DFT results

| Formula | Space group | Case | Method | Remark | Result |
|---|---|---|---|---|---|
| Ag2NiGeS4 | P1, #1 | temp. 300 K | r2SCAN | - | phononic part of the thermal conductivity for heat flow along the crystallographic a axis 0.63 W/(m·K); b-axis lattice thermal conductivity 0.70 W/(m·K); κ_L along c 0.68 W/(m·K) |
| NdNiSn | Pnma, #62 | - | r2SCAN | - | free-carrier plasma frequency 2.8 eV; square root of the mean-square Fermi velocity 0.29 ×10⁶ m/s; ω_log 11 meV; α²F(ω)/ω-weighted RMS phonon energy 13 meV; EPC constant λ × second moment of the phonon energy ⟨ω²⟩ 91 meV²; phonon energy ħω where cumulative λ(ω) reaches λ/2 12 meV |
| KPaAs2 | R-3m | - | r²SCAN+rVV10 | - | F_vib(50 K) 23 meV atom⁻¹; F_vib(100 K) 18 meV atom⁻¹; F_vib(200 K) -6 meV atom⁻¹; F_vib(298 K) -41 meV atom⁻¹; F_vib(600 K) -193 meV atom⁻¹; F_vib(1000 K) -455 meV atom⁻¹ |
| Sr(BrO3)2·H2O | C2/c, #15 | hole carriers | r²SCAN+SOC | The holes are so heavy that they may hop rather than move in bands, which the calculation assumes | peak relaxation-time-normalized power factor at room temperature 10 ×10¹⁰ W/(m K² s); peak relaxation-time-normalized power factor at 600 K 11 ×10¹⁰ W/(m K² s); peak relaxation-time-normalized power factor at 900 K 11 ×10¹⁰ W/(m K² s) |
| SiS2 | Pna21, #33 | temp. 600 K | r2SCAN | - | phonon frequency at which cumulative κ_lat reaches 50% of the total 60 1/cm; phonon frequency at which cumulative κ_lat reaches 90% of the total 212 1/cm |
| Na2S2O7 | P-1, #2 | - | r2SCAN | - | vibrational frequency with the highest IR intensity 545 1/cm; integrated intensity of the strongest infrared absorption band 890 km/mol; sum of infrared (IR) band intensities 4849 km/mol; frequency of the highest polar LO mode 1348 1/cm |
| brannerite-type CoV2O6 | - | temp. 600 K | r²SCAN+U | - | wavenumber below which modes carry 50% of the heat in a polycrystal with 100 nm grains 136 1/cm; wavenumber below which modes carry 90% of the heat in a polycrystal with 100 nm grains 726 1/cm |
| SrYSi4N7 | P63mc | - | r2SCAN | - | B 185 GPa |
| Ge2TeS2 | Cc, #9 | hole carriers | r²SCAN+SOC | - | thermopower at room temperature for a doping level of 1e+18 cm⁻³ 552 μV K⁻¹; thermopower at room temperature for a doping level of 1e+19 cm⁻³ 356 μV K⁻¹; thermopower at room temperature for a doping level of 1e+20 cm⁻³ 179 μV K⁻¹; thermopower at room temperature for a doping level of 1e+21 cm⁻³ 65 μV K⁻¹ |
| Hg2BeTe3 | Cmc21, #36 | conduction-band electrons | HSE06+SOC | - | thermopower at 600 K for a doping level of 1e+18 cm⁻³ -287 μV K⁻¹; thermopower at 600 K for a doping level of 1e+19 cm⁻³ -133 μV K⁻¹; thermopower at 600 K for a doping level of 1e+20 cm⁻³ -87 μV K⁻¹ |
| orthorhombic KCaF3 | Pnma, #62 | conduction-band electrons | r²SCAN+SOC | - | thermopower at room temperature for a doping level of 1e+18 cm⁻³ -420 μV K⁻¹; thermopower at room temperature for a doping level of 1e+19 cm⁻³ -228 μV K⁻¹; thermopower at room temperature for a doping level of 1e+20 cm⁻³ -76 μV K⁻¹ |
| Ag2Ga2TeSe3 | C2, #5 | hole carriers | HSE06+SOC | - | peak relaxation-time-normalized power factor at room temperature 6.9 ×10¹⁰ W/(m K² s); peak relaxation-time-normalized power factor at 600 K 21 ×10¹⁰ W/(m K² s); peak relaxation-time-normalized power factor at 900 K 33 ×10¹⁰ W/(m K² s) |
| CuAl | Cmcm | - | r2SCAN | - | free-carrier plasma frequency 8.2 eV; square root of the mean-square Fermi velocity 1.20 ×10⁶ m/s; ω_log 17 meV; α²F(ω)/ω-weighted RMS phonon energy 24 meV; EPC constant λ × second moment of the phonon energy ⟨ω²⟩ 170 meV²; phonon energy ħω where cumulative λ(ω) reaches λ/2 16 meV |
| Ba6PtTi5O18 | P3m1 | at 600 K | r2SCAN | - | lattice thermal conductivity 1.6 W/(m·K); isotopically pure lattice thermal conductivity 1.6 W/(m·K); lattice contribution to the thermal conductivity with 100 nm grains 1.5 W/(m·K); lattice heat diffusivity 0.56 mm²/s; volumetric heat capacity at constant volume 2.91 MJ/(m³ K); anharmonic linewidth/frequency (heat-capacity-weighted, %) 8.0 |
| K2TiF6 | P63mc, #186 | - | r2SCAN | signs depend on the cell's orientation | second-order non-linear optical coefficient d31 0.08 pm/V; second-order non-linear optical coefficient d33 0.00 pm/V |
| Sr3AlO4F | I4/mcm, #140 | hole carriers | HSE06+SOC | - | peak relaxation-time-normalized power factor at room temperature 18 ×10¹⁰ W/(m K² s); peak relaxation-time-normalized power factor at 600 K 33 ×10¹⁰ W/(m K² s); peak relaxation-time-normalized power factor at 900 K 38 ×10¹⁰ W/(m K² s) |
| BaNb2O6 | Pmma | - | r2SCAN | - | B 141 GPa |
| AgZnGaTe3 | Cm, #8 | - | r²SCAN+SOC | The undoped crystal's own electrons and holes change the coefficient by 10 μV/K or more up to 10¹⁸ per cm³ at 600 K and up to 10¹⁹ at 900 K, and the second set's often at heavier doping and lower temperature too. Those values, of which some even have their sign reversed, hang on the gap, and on giving electrons and holes the same relaxation time. r2SCAN usually makes a gap too narrow. HSE06 gives these bands a gap of 0.83 eV | equilibrium electron-hole pair density of the undoped crystal at room temperature 6.7e+14 cm^-3; equilibrium electron-hole pair density of the undoped crystal at 600 K 2.3e+17 cm^-3; equilibrium electron-hole pair density of the undoped crystal at 900 K 2.6e+18 cm^-3 |
| post-aragonite SrCO3 | Pmmn | electrons | r²SCAN+SOC | - | thermopower at 600 K for a doping level of 1e+18 cm⁻³ -849 μV K⁻¹; thermopower at 600 K for a doping level of 1e+19 cm⁻³ -650 μV K⁻¹; thermopower at 600 K for a doping level of 1e+20 cm⁻³ -452 μV K⁻¹; thermopower at 600 K for a doping level of 1e+21 cm⁻³ -254 μV K⁻¹ |
| okayamalite (Ca2SiB2O7) | - | - | r2SCAN | - | vibrational frequency with the highest IR intensity 1214 1/cm; integrated intensity of the strongest infrared absorption band 2073 km/mol; sum of infrared (IR) band intensities 10397 km/mol; frequency of the highest polar LO mode 1343 1/cm |
| CdI2-type CoO2 | - | - | r²SCAN+U+rVV10 | - | computed smallest direct band-gap energy E_g,dir 1.68 eV |
| ScVO2(SeO3)2 | P21/c, #14 | - | r2SCAN | without LO-TO splitting | highest optical phonon frequency at Γ 1056 1/cm |
| Sr3GaP3 | Cmce, #64 | temp. 300 K | r²SCAN+rVV10 | - | third-order force as a percentage of the second-order force for classical thermal displacements 19; 100 × τ_4ph⁻¹/τ_total⁻¹ for heat-carrying modes 5; percentage of κ_lat carried by phonon coherences 9 |
| EuCl3 | P21/m, #11 | - | HSE06 | - | electronic part of the relative permittivity (ε_el) 3.93; refr. index 1.98; birefringence 0.116; reflectance R (hν < E_g) 0.108; electronic polarizability 11.6 Å³ per formula unit |
| RbCoF3 | Pm-3m | - | r²SCAN+U | may be too low, without LO-TO splitting | highest phonon frequency ω_max 500 1/cm |
| L10 MnIr | P4/mmm, #123 | - | r2SCAN | - | root-mean-square displacement of Mn along one axis at 0 K 0.038 Å; root-mean-square displacement of Ir along one axis at 0 K 0.027 Å |
| Ca4AsNTe | Cmcm, #63 | - | r²SCAN+rVV10 | - | RMS atomic displacement (N, a axis, 298 K) 0.076 Å; rms displacement u_rms of N along [010] at T = 298 K 0.102 Å; u_rms of N along c at 298 K 0.076 Å; RMS atomic displacement (Te, a axis, 298 K) 0.094 Å; rms displacement u_rms of Te along [010] at T = 298 K 0.083 Å; u_rms of Te along c at 298 K 0.094 Å |
| Zn2SnSiAs4 | I-4 | - | r2SCAN | - | frequency of the most intense Raman mode 193 1/cm; percentage contribution of the strongest mode to the total integrated Raman intensity 24; scattering efficiency of the most intense Raman band 4300 ×10⁻⁹ per cm per sr; combined scattering efficiency of all Raman-active modes 18000 ×10⁻⁹ per cm per sr; average electronic permittivity ε_el 12.09 |
| ZrCuGeAs | P4/nmm, #129 | - | r2SCAN | - | computed E_g 0.00 eV |
| Y4MgSe7 | Cm, #8 | - | r²SCAN+SOC | The undoped crystal's own electrons and holes change the coefficient by 10 μV/K or more up to 10¹⁸ per cm³ at 900 K, and the second set's often at heavier doping and lower temperature too. Those values hang on the gap, and on giving electrons and holes the same relaxation time. r2SCAN usually makes a gap too narrow. HSE06 gives these bands a gap of 1.31 eV | equilibrium electron-hole pair density of the undoped crystal at 600 K 4.8e+15 cm^-3; equilibrium electron-hole pair density of the undoped crystal at 900 K 2e+17 cm^-3 |
| CuInTeS | I212121, #24 | conduction-band electrons | r²SCAN+SOC | The undoped crystal's own electrons and holes change the coefficient by 10 μV/K or more up to 10¹⁸ per cm³ at 600 K and up to 10¹⁹ at 900 K, and the second set's often at heavier doping and lower temperature too. Those values hang on the gap, and on giving electrons and holes the same relaxation time. r2SCAN usually makes a gap too narrow. HSE06 gives these bands a gap of 0.71 eV | thermopower at 900 K for a doping level of 1e+18 cm⁻³ -100 μV K⁻¹; thermopower at 900 K for a doping level of 1e+19 cm⁻³ -131 μV K⁻¹; thermopower at 900 K for a doping level of 1e+20 cm⁻³ -104 μV K⁻¹ |
| Ba2Y3Si2O8F5 | Pba2 | at 600 K | r2SCAN | - | median phonon mean free path for heat conduction 10 nm; thermal-conductivity-weighted median phonon group velocity 2.4 km s⁻¹; median heat-carrier lifetime 4.2 ps |